Calculated properties

Within r2SCAN, WZrSi2 (P21/m) is found to have a mean distance from the Zr site to its 7 nearest neighbours of 2.720 Å.